Simulation summary

ordered SbOCl0.5Br0.5, ultrathin sheet, uniaxial strain εyy = +1.2%, y in-plane and ⊥ shortest lattice vector
functional: PET-OMat-S+D3(BJ) (machine-learned potential)
E(ε) − E(0): 0.403 meV per atom
in-plane uniaxial stress (+ tensile, − compressive): 0.420 N/m

Cd1 Cu2 Sn1 (space group P-6m2), (11-20)-plane biaxial strain: +2.4%
functional: PET-OMat-S (machine-learned potential)
E(ε) − E(0): 2.543 meV per atom
mean in-plane stress σ∥ (positive = tensile): 0.853 GPa

ordered In0.5Al0.5N (space group P3m1), uniaxial strain ε = +1% along [0001]
functional: WC
E(ε) − E(0): 1.073 meV per atom
stress along the uniaxial loading direction (positive for tension): 2.837 GPa

GaS, sheet, +1.6% uniaxial strain in its plane, at right angles to a shortest lattice vector
functional: DFT-PBE
E(ε) − E(0): 1.537 meV per atom
in-plane uniaxial stress (+ tensile, − compressive): 1.214 N/m

β-Ag2Te, (001)-plane biaxial strain: +0.75%
functional: SevenNet-l3i5 (machine-learned potential)
E(ε) − E(0): 0.496 meV per atom
mean in-plane stress σ∥ (positive = tensile): 0.447 GPa

N1 Ti1, uniaxial strain ε = +1% along [001]
functional: MEAM (force field)
E(ε) − E(0): 1.737 meV per atom
stress along the uniaxial loading direction (positive for tension): 5.755 GPa

Fe1 Mn1 Ni6 (space group Fm-3m), biaxially strained by -2.25% in the (001) plane, cell otherwise fixed
functional: MACE-MPA-0 (machine-learned potential)
E(ε) − E(0): 18.21 meV per atom
mean in-plane stress σ∥ (positive = tensile): -12.28 GPa

In2 Mg5 (space group C2/m), (100)-plane biaxial strain: +2%
functional: PET-MAD-S 1.6 (machine-learned potential)
remark: doubtful
E(ε) − E(0): 4.365 meV per atom
mean in-plane stress σ∥ (positive = tensile): 1.494 GPa

ordered Cd0.25Zn0.75O (space group P3m1), (0001)-plane biaxial strain: +1.5%
functional: MACE-MPA-0 (machine-learned potential)
E(ε) − E(0): 3.079 meV per atom
mean in-plane stress σ∥ (positive = tensile): 2.405 GPa

SrCaTi2O6 (space group I-42m), +0.5% uniaxial strain along [110]
functional: rigid-ion Morse (force field)
E(ε) − E(0): 0.169 meV per atom
stress along the uniaxial loading direction (positive for tension): 0.915 GPa

β-CuCl, (0001)-plane biaxial strain: +1%
functional: PW91
E(ε) − E(0): 0.733 meV per atom
mean in-plane stress σ∥ (positive = tensile): 0.594 GPa

Bi1 Sb5 Se9, ultrathin sheet, εyy = +2.4%, other strain components zero, y in-plane and ⊥ shortest lattice vector
functional: PET-OMAD-S (machine-learned potential)
E(ε) − E(0): 2.418 meV per atom
in-plane uniaxial stress (+ tensile, − compressive): 1.132 N/m

Li1 Mg7 (space group P-6m2), (0001)-plane biaxial strain: -1%
functional: PET-MAD-S 1.6 (machine-learned potential)
E(ε) − E(0): 1.256 meV per atom
mean in-plane stress σ∥ (positive = tensile): -0.915 GPa

As3 Ga2 In4 Sb3 (space group C2), +2.4% uniaxial deformation along [001], cell otherwise fixed
functional: DFT-PBEsol
E(ε) − E(0): 3.744 meV per atom
stress along the uniaxial loading direction (positive for tension): 1.745 GPa

NbRu3O8 (space group R-3), -3.6% uniaxial strain along [1-100], other dimensions held
functional: GFN1-xTB (tight binding)
E(ε) − E(0): 8.321 meV per atom
stress along the uniaxial loading direction (positive for tension): -8.941 GPa

Ge3Si3N8 (space group C2), -3% uniaxial strain along [001]
functional: PET-OMAD-S (machine-learned potential)
E(ε) − E(0): 5.719 meV per atom
stress along the uniaxial loading direction (positive for tension): -5.766 GPa

CaB6 (space group Pm-3m), -2.25% uniaxial strain along [001]
functional: r2SCAN+D3(BJ)
E(ε) − E(0): 7.514 meV per atom
stress along the uniaxial loading direction (positive for tension): -10.80 GPa

ordered Rb0.5K0.5AsF6 (space group P-1), (001)-plane biaxial strain: -0.8%
functional: MACE-MPA-0 (machine-learned potential)
E(ε) − E(0): 0.118 meV per atom
mean in-plane stress σ∥ (positive = tensile): -0.181 GPa

wurtzite MgSe, (11-20)-plane biaxial strain: +1.5%
functional: MACE-MPA-0 (machine-learned potential)
E(ε) − E(0): 2.803 meV per atom
mean in-plane stress σ∥ (positive = tensile): 1.118 GPa

cubic CdSe (space group F-43m), [001]–[110] shear strain: +0.75%
functional: DFT-r2SCAN
E(ε) − E(0): 0.112 meV per atom
shearing stress (τ): 0.170 GPa

Na2 O5 Si2 (space group P4/mmm), (100)-plane biaxial strain: -0.5%
functional: DFT-r2SCAN
E(ε) − E(0): -0.019 meV per atom
mean in-plane stress σ∥ (positive = tensile): -0.042 GPa

ordered Na0.5Li0.5AgIn2S4 (space group C2), (001)-plane biaxial strain: +1.5%
functional: CHGNet 0.3.0+D3(BJ) (machine-learned potential)
E(ε) − E(0): 0.478 meV per atom
mean in-plane stress σ∥ (positive = tensile): 0.189 GPa

ilmenite-type ZnSnO3 (space group R-3), (10-10)-plane biaxial strain: -0.5%
functional: rigid-ion Morse (force field)
E(ε) − E(0): 0.474 meV per atom
mean in-plane stress σ∥ (positive = tensile): -1.337 GPa

Mo6SnS8 Chevrel phase, (10-10)-plane biaxial strain: +0.8%
functional: DFT-PBEsol
E(ε) − E(0): 1.010 meV per atom
mean in-plane stress σ∥ (positive = tensile): 1.206 GPa